Computed values

a stack of MoS2, MoS2 and WS2 (bottom to top) in AbA CaC BcB stacking (sites lettered from the bottom, anions in capitals, strained to a common lattice) was studied in optB86b-vdW (remark: not checked against measurements), where its out-of-plane distance between the interfacial atomic planes of layers 1 and 2 from the bottom equals 3.036 Å and its out-of-plane distance between the interfacial atomic planes of layers 2 and 3 from the bottom equals 3.051 Å.

Within ωB97M(2)//PBE0-D3(BJ), the gas-phase reaction SiCl3(OMe) → SiCl2(OMe) + Cl is found to have a bond dissociation enthalpy, ΔH_298 of 472.4 kJ/mol.

Within ωB97M-V//ωB97X-D3(BJ), gaseous AlH3(PMe3) (name: trihydrido(trimethylphosphine)aluminium) (remark: not checked against measurements; the ion is at best metastable) is found to have a VDE of the anionic complex of weakly interacting fragments of 1.12 eV.

Within r2SCAN+rVV10, a single Mo adatom on the Ru_0.75Zn_0.25 top layer of Ru(0001) (remark: not checked against measurements; the slab's magnetism may be an artefact; the added element's arrangement is assumed) is found to have an adatom migration barrier for hopping in the most favorable direction of 1.640 eV.

An O atom (bonded to 2 O) of intact adsorbed O3 on amorphous Si3N4 bearing 4.3 NH2 groups and 4.3 NH groups per square nanometer (areal coverage of 0.86 per square nanometer) was studied in HSE06 ΔSCF on r2SCAN+rVV10 geometries (remark: its lab check passed, but had no case like this; one small patch, and a learned potential made the glass; the surface is metastable, as it has a lower form; at best metastable, as a reacted form is lower; less sure, as electrons probably drifted into a level that the hole pulls down), where its O 1s core-electron binding energy (CEBE) from the adsorbate-free substrate's vacuum level on a scale anchored to one measured line equals 538.13 eV.

Within PBE0-D3(BJ)//ωB97X-D3(BJ), gaseous Mo(EtCp)(CO)2(NO) (name: dicarbonyl(ethylcyclopentadienyl)(nitrosyl)molybdenum) (remark: not checked against measurements) is found to have an EA (vertical) of 0.28 eV, an adiabatic electron affinity E_ea of 0.89 eV and a vertical detachment energy of the anion of 1.63 eV.

Within ωB97M-V//r2SCAN+rVV10, SiH(NMe2)3 adsorbed on bare bixbyite Y2O3(111) (coverage 0.52 per nm², reacted: split into SiC6H18N3 (on O and Y) and H (on Y), 1 Si-H bond opened) (remark: not checked against measurements; other products may be lower) is found to have a reactive chemisorption energy, gas-phase reference (negative = exothermic) of -2.80 eV.

Within HSE06 ΔSCF on r2SCAN+rVV10 geometries, a Cl atom (in Cl4Mo; bonded to Mo, and to Al of the surface; Cl-Mo 2.63 Å, Cl-surface Al 2.23 Å) of the adsorbed product of the step MoCl5 → MoCl4* + Cl* on clean α-Al2O3(0001) (areal coverage of 0.73 per square nanometer) (remark: not checked against measurements; the product may have lower forms) is found to have a Cl 2p3/2 binding energy minus that of Cl bonded to H in gaseous HCl of -3.03 eV.

the fcc Rh Σ3(112)[1-10] symmetric tilt GB with B solute (areal solute density 1.41 atoms/nm²) was studied in DFT-r2SCAN (remark: this method missed its lab check), where its minimum segregation energy over all sites, relative to the most stable bulk Rh site (negative if bound) equals -1.08 eV.

Arsenic incorporated on the hafnium sublattice in ferroelectric orthorhombic HfO2 was studied in r2SCAN with HSE06 band edges (remark: this method missed its lab check), where its maximum stable charge state equals 1 e and its lowest charge state that is stable equals -1 e.

free-standing monolayer MoS2 (2H) under 2% biaxial tension was studied in rev-vdW-DF2 (remark: such values missed their lab check), where its valence band edge position relative to vacuum equals -6.06 eV.

the gas-phase reaction As(OEt)3 → As(OEt)2 + OEt was studied in CCSD(T)//PBE0-D3(BJ) (remark: not checked against measurements), where its bond dissociation enthalpy, ΔH_298 equals 330.7 kJ/mol.

Within rev-vdW-DF2, the reaction cyclo[CH(SiI2)CHCHCHCH]* → (Cp)* + SiI2* on Si-terminated NiSi2(111) (remark: this method missed its lab check; a reactant or product has no intact minimum) is found to have a forward activation barrier from the adsorbed reactant of 1.30 eV.

A surface Co atom (bonded to 7 Si, and to C of the adsorbate; 0.4 Å below the adsorbate-free surface's top heavy atom) beside reacted CF3COOH (split into OH (on Co and Si) and C2F3O (on Co and Si)) on pristine CoSi2(111) terminated by a complete Si–Co–Si triple layer (areal coverage of 0.91 per square nanometer) was studied in PBEsol ΔSCF on r2SCAN+rVV10 geometries (remark: its lab check passed, but had no case like this; its calibration, in a metal, may not carry over; other products may be lower), where its Co 2p3/2 XPS peak position on a Fermi-referenced binding-energy scale calibrated with one measured line equals 779.04 eV.

Within ωB97M(2)//PBE0-D3(BJ), the gas-phase reaction LaCl3(AsH3) → LaCl3 + AsH3 (remark: not checked against measurements) is found to have a bond dissociation enthalpy, ΔH_298 of 58.4 kJ/mol.

Within DFT-r2SCAN, the complex formed by a hydrogen interstitial defect and a vacancy on the boron sublattice in c-BN (trigonal C_3v center, charge q = 0) is found to have a H-N bond distance at the defect site of 1.021 Å, a H...N separation between the hydrogen of the defect and the closest acceptor it points towards of 2.011 Å and a total spin moment m_spin of 2 μB.

Within DFT-r2SCAN, an extra H atom in amorphous Ta4N5 (in one cell, at the most stable site, with nearby atoms Ta 1.89, Ta 1.89, Ta 2.02, N 2.12 Å away) (remark: a learned potential made the glass) is found to have a frequency of the lowest of three localized H vibrations with the host held fixed of 911 1/cm, a middle of the three H normal-mode frequencies in a rigid host of 1385 1/cm and a highest of the three normal-mode frequencies of hydrogen in a rigid host of 1466 1/cm.

Within transition-state theory on rev-vdW-DF2//r2SCAN+rVV10 (no better than guessing on published processes), the initial uptake of MoCl5 after the inhibitor acetylacetone (enol) (100 Pa; a layer with a one-molecule gap in each cell wherever it stays) on NH2/NH-terminated a-Si3N4 (4.3 and 4.3 nm⁻², respectively) versus OH-terminated a-SiO2 (4.1 nm⁻²) (precursor pressure of 10 Pa) (remark: this method missed its lab check on sticking probabilities; first steps on ideal surfaces, not a film's selectivity; one patch of a glass that a learned potential made; the limits are for a further step that takes 1 s or no time; the slab has a lower form; this approach missed its lab check on selectivity; uptake on Si3N4 may be too high; uptake on SiO2 may be too low) is found to have a lower bound on log₁₀(r_Si3N4/r_SiO2) at 550 °C of 1.5 and an upper limit of the base-10 logarithm of the uptake rate on Si3N4 relative to SiO2 at 550 °C of 2.5.

Within CCSD(T)//ωB97X-D3(BJ), the dissociation of TaOCl3 into TaOCl2 and Cl in the gas phase (remark: not checked against measurements) is found to have a bond strength (BDE, 0 K) of 4.83 eV.

Within HISS, C on Si's site near the interface of SiO2 on the polar faces of 4H-SiC (0.8 Å into the 4H-SiC from interface 1, the Si face, (0001), of 4H-SiC against SiO2, at a site bonded to 3 C + 1 O, Fermi level at the VBM of 4H-SiC, against graphite and Si) (remark: one site in one model; not checked against measurements) is found to have a defect formation energy in charge state 0 of 5.19 eV and a defect formation energy in charge state -1 of 8.61 eV.

Within r2SCAN+rVV10, bare W(110) following fluorine adsorption, 28.3 × 10¹⁴ cm⁻² F added (0.85 nm² surface cell) (remark: a rebuilt layer, which a real surface needn't reach) is found to have a pre-modification mean Bader charge of surface W that becomes bonded to 3 added F of -0.07 e, a mean atoms-in-molecules (AIM) Bader charge after the modification for surface W having 3 added F in its coordination shell of 0.81 e, a pre-modification average W–W back-bond distance (bonds that remain unbroken) at surface W sites that bind 3 added F of 2.715 Å and a ⟨d(W–W)⟩ of the intact back bonds after modification for surface W bonded to 3 of the added F atoms of 2.732 Å.

ZrB2 (P6/mmm) (AlB2-type structure, in shear on (11-22) along [-1-123], other stresses relaxed) was studied in DFT-r2SCAN, where its strain energy at 21% shear strain equals 252.4 meV per atom, its strain energy at 24.5% shear strain equals 334.6 meV per atom, its strain energy at 28% shear strain equals 424.2 meV per atom, its strain energy at 31.5% shear strain equals 516.9 meV per atom, its strain energy at 35% shear strain equals 610.4 meV per atom and its strain energy at 38.5% shear strain equals 703.7 meV per atom.

the wet-etch step in which aqueous H2PO4⁻ breaks the Si-O bond of the SiO2 cluster model Si(OSiH3)2F-OSiH3 (1 M etchant, 3 more waters treated explicitly, associative channel) was studied in PBE0-D3(BJ)/SMD//B3LYP-D4 (remark: this method missed its lab check; the change with temperature is unreliable), where its log10 of the pseudo-first-order Eyring rate constant per bond in s⁻¹ at 80 °C and 1 mol/L etchant equals 5.1 and its log10 of the pseudo-first-order Eyring rate constant per bond in s⁻¹ at 160 °C and 1 mol/L etchant equals 4.6.

The ligand transfer F* + Si(CH3)4 → CH3* + SiF(CH3)3, which hands CH3 to a top Al atom (originally bonded to 6 F) on α-AlF3(01-12) at its sixfold site (1.92 nm² cell) was studied in r2SCAN+rVV10 (remark: the product has a lower form), where its length of the newly formed C-Al bond in the product equals 2.58 Å.

Within a collision-limit estimate on ωB97M-V//PBE0-D3(BJ), the gas-phase reaction GaEt3(OMe2) → GaEt3 + Me2O (remark: not checked against measurements) is found to have a log10 k_∞ (s⁻¹), upper bound, 200 °C of 12.0 and a log10 k_∞ (s⁻¹), upper bound, 300 °C of 12.9.

the reaction SiF3CH3* → CH3* + SiF3* on Si-terminated Mo3Si(110) was studied in r2SCAN+rVV10//rev-vdW-DF2 (remark: not checked against measurements), where its surface reaction energy ΔE, each adsorbate in its own cell equals -0.14 eV.

Within CCSD(T)//ωB97X-D3(BJ), the gas-phase dissociative electron attachment e⁻ + SiH3(vinyl) → SiH2(vinyl) + H⁻ (remark: not checked against measurements) is found to have a thermodynamic threshold energy at 0 K of 3.12 eV.

the first intermediate in the aqueous cleavage of the Si-N bond of Si(OSiH3)2(OH)-NHSiH3 (a cluster model of silicon oxynitride) by OH⁻ (3 further explicit waters, etchant at 1 mol/L, associative path; at this point: adduct) was studied in ωB97M-V/SMD//B3LYP-D4, where its Wiberg bond order between the central Si and the leaving N equals 0.73, its IAO partial charge of the central Si equals 1.80 e and its leaving-nitrogen IAO charge equals -1.18 e.

oxygen interstitial in low-density a-InGaZnO4 with a density of 5.24 g cm⁻³ (peroxide-type site, coordination in charge state 0: O_a (Ga 1.89 Å, Zn 2.11 Å), O_b (Ga 1.93 Å, Zn 2.18 Å)) was studied in HSE06 (relaxed in HSE06) (remark: a learned potential made the glass; not checked against measurements, and a related check on crystals missed; one site in one model; a lower form of another sort isn't counted), where its U_eff equals -1.62 eV.

interstitial H near the interface of amorphous Al2O3 on amorphous SiO2 (3.5 Å into the amorphous SiO2 from interface 2, bonded to 1 O at charge +1, bonded to 2 Al at charge -1) was studied in DFT-HSE06 (remark: one site in one model; not converged with the cell's size; its depth differs with its charge; this method missed its lab check), where its (+1/-1) charge transition level above the a-Al2O3 VBM equals 3.69 eV, its separation between the amorphous Al2O3 conduction-band edge and the +1/-1 trap level, E_C − E_t equals 1.74 eV, its (+1/-1) charge transition level above the a-SiO2 VBM equals 4.18 eV and its separation between the amorphous SiO2 conduction-band edge and the +1/-1 trap level, E_C − E_t equals 3.29 eV.

Within HSE06 ΔSCF on r2SCAN+rVV10 geometries, a C atom (in C2H5S; bonded to 2 H, C and S) of the adsorbed product of the step OH* + EtSH → SEt* + H2O on amorphous SiO2 with 4.1 OH per nm² (coverage 0.69 per nm²) (remark: its lab check passed, but had no case like this; one small patch, and a learned potential made the glass; the surface is metastable, as it has a lower form; the product may have lower forms) is found to have a C 1s core-electron binding energy (CEBE) from the adsorbate-free substrate's vacuum level on a scale anchored to one measured line of 291.22 eV.

Within r2SCAN-D4//ωB97X-D3(BJ), the gas-phase dissociative electron attachment e⁻ + AlCl(NHMe) → AlCl + NHMe⁻ (remark: not checked against measurements) is found to have a thermodynamic threshold energy at 0 K of 2.05 eV.